Computed values

We ran PBEsol on Sn substituting for Ga (Sn(Ga)) in rhombohedral lanthanum gallate (space group R-3c) (1 out of 8) and found that its calculated largest spacing between adjacent energy levels near the Fermi level is 3.187 eV and its calculated HOMO-LUMO energy gap ΔEHL is 0.000 eV. When undoped LaGaO3 (orthorhombic perovskite, Pnma) is measured, the band gap is 4.4 eV.
We ran PBEsol on a neutral Al interstitial (Al(i)) in ordered Ga3.5Al0.5N3P (space group P3m1) (48-atom supercell, elemental reference states) and found that its E_f is 0.87 eV.
When S substituting for Sb (S(Sb)) in ordered Ga0.5Al1.5NSb (space group Cmm2) (1 out of 8) is calculated with LDA, the density of states within about 0.4 eV of the Fermi energy is 0.233 states/eV per atom.
When the (0001) surface plane of Pd4Sc3Mg2 (space group P-3m1) (8.7 Å thick) is calculated with r2SCAN+SOC, the WF is 2.79 eV.
When Au substituting for Ti in tetragonal SrTiO3 (space group I4/mcm) (1 in 8) is calculated with PBEsol, the substitution energy E_sub is 10.74 eV.
We ran r2SCAN on the (1 1 0) surface plane of Zn5AgPt4 (space group P4/mmm) (8.0 Å thick) and found that its average nearest-neighbor distance ⟨dNN⟩ is 2.626 Å, its z_max − z_min of the slab's atomic positions is 6.263 Å and its minimum atomic pair distance r_min is 2.566 Å.
When the neutral Zn vacancy (V(Zn)) (site 4 of 6) in ordered ZnS0.125Se0.875 (space group P1) (calculated in a cell of 32 atoms) is calculated with r2SCAN (remark: doubtful: the moment doesn't fit the electron count, so bands are partly filled on this k-mesh), the total spin moment per cell is 0.680 μ_B and the maximum local spin moment is 0.166 μ_B.
When the neutral Ca vacancy (V(Ca)) (13-fold site) in Cu4Ca3Si2 (space group C2/m) (calculated in a cell of 27 atoms) is calculated with HISS, the density of states within about 0.4 eV of the Fermi energy is 0.336 states/eV per atom.
When a neutral H interstitial (H(i)) in IrAg2CaF8 (space group P2/m) (calculated in a cell of 36 atoms) is calculated with r2SCAN (remark: doubtful), the DOS spin polarization near EF is -44.60 %.
When a neutral Cu vacancy in SrCaCu2P2 (space group P-3m1) (24-atom cell, from the pure elements) is calculated with r2SCAN-L (remark: doubtful: it includes the strain energy of another functional's geometry), the E_f is 0.54 eV.
When PtV2 (space group Fmmm) is calculated with optB88-vdW (remark: doubtful: it includes the strain energy of another functional's geometry), the E_f is -0.34 eV/atom.
We ran r2SCAN+D3(BJ) on Si substituting for Ga (Si(Ga)) (next to 1 In and 3 Se) in Ga2In4TeSe5 (space group P3m1) (1 out of 6) (remark: doubtful: the moment doesn't fit the electron count, so bands are partly filled on this k-mesh) and found that its total spin moment per cell is 0.500 μ_B and its maximum local spin moment is 0.060 μ_B.
We ran r2SCAN+SOC on the (1 1 0) surface plane of PdPtCa2 (space group Fm-3m) (7.3 Å thick) and found that its calculated Eg is 0.00 eV.
We ran r2SCAN on Bi5PtSr8 (space group I-4) and found that its density of states within about 0.4 eV of the Fermi energy is 0.539 states/eV per atom.
We ran HSE12 on an atomically thin sheet of PtHf3S8 (space group P2/m) (layer number N = 1) and found that its E_vac − E_CBM is 4.69 eV.
We ran rVV10 on As substituting for S (As(S)) (site 2 of 5) in W2NbS5Te (space group Cm) (x_As = 20%) and found that its density of states within about 0.4 eV of the Fermi energy is 0.523 states/eV per atom.
When ordered CaGa3Si0.5Ge0.5 (space group Amm2) is calculated with r2SCAN, the cell volume per atom is 20.1 Å^3/atom.
When the (100) surface of YZrBi (space group P4/nmm) (8.6 Å film) is calculated with PBEsol, the surface energy is 1.36 J/m².
We ran r2SCAN on Ir3Sc2Y (space group P4/mmm) and found that its calculated Eg is 0.00 eV.
When a (110) film of CrMnAl2 (about 10 Å thick, with In for the outermost Al) is calculated with PBEsol+DMFT, the maximum long-time d-shell magnetic moment in the paramagnetic phase is 0.444 μ_B, the highest instantaneous on-site magnetic moment of the d electrons is 2.077 μ_B and the quasiparticle mass enhancement factor m*/mb is 1.379.
When the neutral Cl vacancy (V(Cl)) (site 2 of 3) in a sheet of Nb3TeCl7 (calculated in a cell of 33 atoms) is calculated with HSE12 (remark: doubtful: differences from other cells or methods may come from unequal k-meshes, smearings or other settings), the calculated largest spacing between adjacent energy levels near the Fermi level is 0.587 eV, the calculated HOMO-LUMO energy gap ΔEHL is 0.587 eV and the maximum local spin moment is 0.511 μ_B.
When RbGeF2Cl (space group P21/m) is calculated with r2SCAN (remark: doubtful), the lattice constant b is 6.136 Å and the c-axis lattice parameter is 7.356 Å.
When the (0 0 1) surface plane of PdRu6Nb5 (space group Immm) (6.4 Å thick) is calculated with LDA (remark: doubtful: it includes the strain energy of another functional's geometry), the surface energy is 3.07 J/m².
We ran r2SCAN on the (0 1 0) surface plane of Sc2Fe2CSn2 (space group C2/m) (8.4 Å thick) and found that its surface energy is 1.50 J/m².